Compound  Symmetry  System  Method  Remark  Result
bare α-quartz SiO2(0001), closed by siloxane bridges  -  surface Si atom (bonded to 3 O, and to Cl of the adsorbate; 0.6 Å below the adsorbate-free surface's top heavy atom) beside the adsorbed product of the step HfCl4 → HfCl3* + Cl*, coverage 0.70 per nm²  r2SCAN+rVV10  the product may have lower forms  shortest bond length Si-O 1.61 Å; longest bond length Si-O 1.63 Å; bond length Si-Cl (to the adsorbate) 2.03 Å
Si(001)/SiO₂/HfO₂ structure with lanthanum incorporated in the gate dielectric  -  Si atom (bonded to 1 P at 2.33 Å and 3 Si at 2.35 to 2.37 Å; bonded to the added P; 1.8 Å into the Si from the Si/SiO2 interface at the channel's lower face) at a Si dangling bond (backed by two Si and one O) with P in place of the Si (charge 0; 0.3 Å into the Si from the Si/SiO2 interface at the channel's lower face) in a stack  r2SCAN ΔSCF on HSE06 geometries  atoms' shifts narrowly missed their lab check; one small model of the interface; the frozen core made Si's shifts 12% too large in test molecules  core-level Si 2p binding-energy shift (relative to the mean line inside the Si without the defect) 0.03 eV
interstitial carbon close to the interface of SiO₂ with the (11̄00) face of 4H-SiC  -  in a-SiO₂, 1.0 Å from interface 2, bonded to 1 C + 3 Si for q = +2 and 1 C + 2 Si for q = -2  HSE06 hybrid DFT  one site in one model; a metastable level; its depth differs with its charge; this method missed its lab check  transition level above valence band of 4H-SiC (+2/+1) 0.41 eV; transition level below conduction band of 4H-SiC (+2/+1) 2.72 eV; transition level above valence band of amorphous SiO2 (+2/+1) 2.88 eV; transition level below conduction band of amorphous SiO2 (+2/+1) 4.59 eV
interstitial H in non-crystalline SnO₂  -  EF − E_CBM = 0, Δμ = 0 with respect to ½H₂  HSE06 hybrid DFT  a learned potential made the glass; not checked against measurements  standard deviation over sites of the formation energy (charge +1) 0.29 eV; standard deviation over sites of the formation energy (charge -1, counting only the hydride at -1) 0.58 eV
alpha-alumina  R3̄c  C substituting for Al next to Ga substituting for Al, spin-1/2 center with charge +2 and roughly C1 symmetry  DD-PBE0 on HSE06 geometries  -  net spin on all the Al atoms -0.02 electrons; net spin on all the C atoms 0.00 electrons; net spin on all the Ga atoms 0.00 electrons; net spin on all the O atoms 1.02 electrons
hydroxylated m-HfO₂(1̄11) surface with terminal OH, bridging OH and H₂O coverages of 2.3, 2.3 and 2.3 nm⁻²  -  surface Hf atom (bonded to 8 O; 2.2 Å below the adsorbate-free surface's top heavy atom) beside reacted XeF2 (split into Xe (with no bond to the surface) and 2 × F (on Hf)), adsorbed at a surface density of 0.76 × 10¹⁴ per cm²  PBEsol ΔSCF on r2SCAN+rVV10 geometries  its lab check passed, but had no case like this; its calibration, in a metal, may not carry over; other products may be lower; less sure for a transition metal in a compound  core-level Hf 4f7/2 binding energy (from the vacuum level of the adsorbate-free surface, calibrated to one measured line) 20.59 eV
rock salt GaN with Ca on 4.17% of the cation sites and Sn on 4.17% of the cation sites  -  stress-free, one quasi-random Ga44Ca2Sn2N48 cell  r2SCAN+rVV10  not checked against measurements  lattice constant a 4.258 Å
Si-N bond-breaking reaction in wet etching of silicon nitride (modeled as a Si(NH₂)(OH)₂-N(SiH₃)₂ cluster) by aqueous OH⁻ with N(CH₃)₄⁺  -  explicit solvation by 3 extra waters, 1 molar etchant in preassociated form, associative channel  ωB97M-V/SMD//B3LYP-D4  this method missed its lab check  Gibbs energy of the reactant complex relative to the separated reactants (25 °C) -15.5 kJ/mol; Gibbs energy of the first transition state relative to the separated reactants (Si-O forms, 25 °C) 41.6 kJ/mol; Gibbs energy of the first intermediate relative to the separated reactants (adduct, 25 °C) 12.7 kJ/mol; Gibbs energy of the second transition state relative to the separated reactants (H transfer, 25 °C) 36.8 kJ/mol; Gibbs energy of the second intermediate relative to the separated reactants (adduct, 25 °C) 2.8 kJ/mol; Gibbs energy of the third intermediate relative to the separated reactants (adduct, 25 °C) -7.0 kJ/mol
InGaZnO₄ in the amorphous phase  -  In atom (bonded to 5 O; 3.25 Å from the defect) at an O vacancy holding one H (charge -1; as H on metal; the missing O was bonded to 1 Ga and 3 Zn; nearest metals Zn at 1.6 Å, Zn at 1.8 Å, Ga at 1.9 Å, Zn at 2.0 Å and In at 3.4 Å)  r2SCAN meta-GGA  such values missed their lab check, which had only other elements; a learned potential made the glass; metals trap two of the electrons, and in HSE06 such forms are almost never as stable as charge +1  quadrupole coupling C_Q of ¹¹⁵In -228 MHz; field-gradient asymmetry η 0.72
hydrogenated a-Si containing 10 atomic percent hydrogen (represented by H₁₂Si₁₀₈)  -  reaction Si-Si + H2S → Si-SH + H-Si of one molecule with one Si-Si bond, reaction at one typical bond 2.41 Å long, with 4 Si around the attacked silicon and 4 Si around the outgoing one, whose remaining bonds lie 90°, 107° and 118° from the reacting bond  transition-state theory on r2SCAN+rVV10  not checked against measurements; a learned potential made the glass; some cells of the glass have a lower form; no tunnelling or back reaction  log10 of the rate per bond in s⁻¹ (in equilibrium with the gas at 1 bar, 400 °C) -6.6; log10 of the rate per bond in s⁻¹ (in equilibrium with the gas at 1 bar, 900 °C) -1.4
In-Ga-Zn oxide (amorphous, 2:1:3 metal atomic ratio)  -  O atom (bonded to 2 In and 2 Zn; 2.65 Å from the defect) at an O vacancy (charge +2; the missing O was bonded to 2 Ga and 2 Zn; nearest metals Ga at 2.1 Å, Zn at 2.2 Å, Zn at 2.4 Å, Ga at 2.4 Å and Zn at 3.2 Å)  LAK on r2SCAN geometries  such values missed their lab check; a learned potential made the glass  quadrupole coupling C_Q of ¹⁷O 1.21 MHz
amorphous In-Ga-O with In:Ga = 1:2  -  O atom (bonded to 3 Ga at 1.83 to 2.13 Å), melt-quench model no. 7, without defects  HSE06 on r2SCAN geometries  such values missed their lab check; a learned potential made the glass  quadrupole coupling C_Q of ¹⁷O 5.89 MHz
Si₀.₅Ge₀.₅(100) passivated with OH on the Si end and H on the Ge end of every dimer, switching sides from one dimer to the next in the row  -  N atom (in C8H26N4Sn; bonded to H, 2 C and Sn; donating an H bond to O; N-C 1.47 Å, N-Sn 2.44 Å) of reacted Sn(NMe2)4 (turned into C8H26N4Sn (with H2 from the slab, on Ge)), adsorbed at a surface density of 0.82 × 10¹⁴ per cm²  r2SCAN ΔSCF on r2SCAN+rVV10 geometries  its lab check passed, but had no case like this; one random arrangement of the alloy; other products may be lower  core-level N 1s binding energy (from the vacuum level of the adsorbate-free surface, calibrated to one measured line) 404.34 eV
sublimation Ga2(C4H11OSi)2(CH2SiMe3)4(s) → Ga2(C4H11OSi)2(CH2SiMe3)4(g) (C4H11OSi has SMILES C[Si](C)(C)C[O-], CH2SiMe3 has SMILES C[Si](C)(C)[CH2-])  -  P1̄ phase, molecular solid, 2 formula units in each primitive cell  rev-vdW-DF2  this method missed its lab check on differences between like compounds; this functional's sublimation energies depend on the pseudopotentials  static sublimation energy (no vibrations) 169.4 kJ/mol; sublimation enthalpy at 298 K 165.8 kJ/mol; energy to separate the crystal into unrelaxed molecules 176.7 kJ/mol; energy change of a free molecule on relaxing from its shape in the crystal -7.3 kJ/mol
amorphous In-Ga-Zn oxide (In:Ga:Zn = 2:1:2)  -  In atom (neighbours O at 2.12, 2.13, 2.14, 2.17 and 2.17 Å; nearest metal Zn at 2.97 Å; 5.96 Å from the defect) at an O vacancy holding one H (charge 0; as H on metal; the missing O was bonded to 1 In and 3 Zn; nearest metals Zn at 1.8 Å, Zn at 2.3 Å, Zn at 2.3 Å, In at 3.1 Å and Zn at 3.6 Å)  r2SCAN meta-GGA  not checked against measurements; a learned potential made the glass; this method's Ga and In couplings were 30 to 70% too small in two measured radicals; the isotropic part lacks core polarization; this form is never the stable one in HSE06  isotropic ¹¹⁵In hyperfine coupling 73.4 MHz; principal ¹¹⁵In hyperfine value (smallest in size) 70.0 MHz; principal ¹¹⁵In hyperfine value (middle in size) 70.8 MHz; principal ¹¹⁵In hyperfine value (largest in size) 79.3 MHz
reaction SiH3Cl* → SiH3* + Cl* on Si-terminated IrSi(011) (axes b < a < c) precovered with 4.4 PF3 per nm²  -  slab cell with a surface area of 1.57 nm²  harmonic transition-state theory on rev-vdW-DF2  this method missed its lab check on clean surfaces' barriers; only an estimate, as no saddle converged  log10 of the forward rate constant in s⁻¹ (200 °C) 4.7; log10 of the forward rate constant in s⁻¹ (300 °C) 5.6; log10 of the forward rate constant in s⁻¹ (400 °C) 6.2; log10 of the reaction probability per collision from the gas (300 °C, if the layer doesn't block it) -7.5
Cl loss from adsorbed Al(CH₃)₂Cl to give Al(CH₃)₂* and Cl* on the Al/Co termination of CoAl(110) after preadsorption of 3.3 CH₂CHCH₂/nm²  -  slab cell with a surface area of 0.91 nm²  RPBE//rev-vdW-DF2  the barrier may be too high, as the path starts above the reactants' lowest state; the layer rearranges into a higher form than its reference, and a lower one may exist; no saddle, and the path may rise further; the reactant is unbound in this method, so this means little  energy of the proposed path's top above the adsorbed reactant 0.54 eV
dissociation of adsorbed AlI₃ into adsorbed AlI₂ and I on Al/Rh-terminated RhAl(110) at a preadsorbed Rh coverage of 15.8 nm⁻²  -  slab cell with a surface area of 1.01 nm²  r2SCAN+rVV10//rev-vdW-DF2  the same calculation in rev-vdW-DF2 missed its lab check on clean surfaces' barriers; the surface itself rearranges  energy of the transition state relative to the gas-phase reactant -5.24 eV
β-Si₃N₄(0001) surface terminated with 6.0 OH and 6.0 NH per nm²  -  band of the rock of CH3 bonded to N (the 2nd highest in wavenumber of 3 such; 3 modes per cell) at the reacting site after the step O-H* + Hf(NMe2)4 → O-Hf(NMe2)3* + HNMe2, 1.5 nm² per periodic cell  r2SCAN+rVV10  such values missed their lab check in r2SCAN+rVV10; the product may have lower forms  harmonic wavenumber (intensity-weighted mean) 1151 cm-1; harmonic wavenumber with D in place of H 924 cm-1
amorphous Ga-Zn-O with Ga:Zn = 1:5  -  Zn atom (bonded to 4 O; to 5 O without the defect; 2.86 Å from the defect) at interstitial H (charge +1; as a hydroxyl; nearest metals Ga at 2.5 Å, Zn at 2.6 Å, Zn at 2.9 Å, Zn at 2.9 Å and Zn at 3.0 Å)  LAK on r2SCAN geometries  such values missed their lab check; a learned potential made the glass; the sign means little, as η is near 1  quadrupole coupling C_Q of ⁶⁷Zn -29.4 MHz
gallium arsenide  -  W interstitial, charge +1, spin 1/2, about C3v symmetry, nucleus: As with 4 Ga at 2.48 to 2.59 Å and 1 W at 2.78 Å, 2.78 Å from the atom with the most spin, mean of 3 alike  DD-PBE0 on HSE06 geometries  the isotropic part lacks core polarization  isotropic ⁷⁵As hyperfine coupling a 0.75 MHz; axial ⁷⁵As hyperfine coupling b (A∥ = a + 2b) 21.0 MHz
tetragonal (P42/nmc) HfO2 with Sr on 6.25% of the cation sites and Mo on 6.25% of the cation sites  -  stress-free, one quasi-random Hf28Sr2Mo2O64 cell  r2SCAN+rVV10  the tetragonal cell is distorted, and is tetragonal only on average  density 9.822 g/cm³; effective polar phonon frequency 247 cm-1
Si₃N₄/GaN structure with polar interfaces  -  N atom (bonded to 4 Ga at 1.91 to 2.00 Å; 2.4 Å from the defect's centre; 3.2 Å into the GaN from the interface at the N face (000-1) of GaN) at interstitial H (charge -1; 4.6 Å into the GaN from the interface at the N face (000-1) of GaN) in a stack  HSE06 ΔSCF  atoms' shifts narrowly missed their lab check; one small model of the interface  core-level N 1s binding-energy shift (relative to the same atom without the defect) -0.89 eV
amorphous In-Ga-Zn oxide (In:Ga:Zn = 1:2:1)  -  Ga atom (neighbours O at 1.88, 1.95, 1.99, 2.01 and 2.04 Å; nearest metal Ga at 2.96 Å; 1.82 Å from the defect) at an O vacancy (charge +1; the missing O was bonded to 3 Ga; nearest metals Ga at 1.8 Å, Ga at 1.9 Å, Ga at 2.2 Å, Zn at 2.8 Å and Ga at 3.5 Å)  r2SCAN meta-GGA  not checked against measurements; a learned potential made the glass; this method's Ga and In couplings were 30 to 70% too small in two measured radicals; the isotropic part lacks core polarization; this form is never the stable one in HSE06  isotropic ⁶⁹Ga hyperfine coupling 84.0 MHz; principal ⁶⁹Ga hyperfine value (smallest in size) 69.0 MHz; principal ⁶⁹Ga hyperfine value (middle in size) 71.0 MHz; principal ⁶⁹Ga hyperfine value (largest in size) 113 MHz